Computed values

[r2SCAN meta-GGA] O-site Cl in amorphous In-Ga mixed oxide ([In]:[Ga] = 1:5) (remark: a learned potential made the glass; not checked against measurements; the sites that gave a value needn't be typical): standard deviation over sites of the Fermi level, counted upwards from the conduction band minimum, at which the ion takes two electrons and parts into a neutral O vacancy and a distant ion (charge +1) = 0.30 eV
[r2SCAN meta-GGA] O-site F in amorphous In-Zn mixed oxide ([In]:[Zn] = 5:1) (remark: a learned potential made the glass; not checked against measurements; the sites that gave a value needn't be typical; some of the neutral vacancies are shallow in r2SCAN, and may ionise in a larger cell): standard deviation over sites of the Fermi level, counted upwards from the conduction band minimum, at which the ion takes two electrons and parts into a neutral O vacancy and a distant ion (charge +1) = 0.41 eV